Computed values

formula, system, method, theoretical E_gap [eV]
CrSe2, sheet, revPBE, 0.00